gas-phase ligand exchange CpNi(allyl) + BCl3 → CpNiCl + BCl2CH2CHCH2 | ωB97X-D3(BJ) | distance between the Ni and C atoms of the reacting bond in the first reactant 1.94 angstrom | Mayer bond index for the Ni-C bond that reacts in the first reactant 1.96 | Hirshfeld charge q_Ni in reactant 1 0.10 e | reacting B-Cl bond distance in reactant 2 1.74 angstrom | MBO(B–Cl) for the reacting bond in the second reactant 1.33 | Hirshfeld charge of the boron atom in the second reactant 0.16 e
transition state of the gas-phase ligand exchange Ni(CH2CHCH2)Cp + SiCl4 → NiCpCl + SiCl3CH2CHCH2, via the spin-triplet route | ωB97X-D3(BJ) | r_Ni–C (breaking bond) 2.02 angstrom | Mayer bond order (MBO) of the Ni–C bond being broken 0.97 | r_Si–Cl (breaking bond) 2.08 angstrom | Mayer bond order (MBO) of the Si–Cl bond being broken 1.03 | forming Ni–Cl bond length 2.56 angstrom | MBO of the forming Ni–Cl bond 0.27
gas-phase ligand exchange Ni(CH2CHCH2)Cp + In(CH3)3 → Ni(CH3)Cp + In(CH2CHCH2)(CH3)2 | ωB97X-D3(BJ) | distance between the Ni and C atoms of the reacting bond in the first reactant 1.94 angstrom | Mayer bond index for the Ni-C bond that reacts in the first reactant 1.96 | Hirshfeld charge q_Ni in reactant 1 0.10 e | reacting In-C bond distance in reactant 2 2.15 angstrom | MBO(In–C) for the reacting bond in the second reactant 1.03 | Hirshfeld charge of the indium atom in the second reactant 0.60 e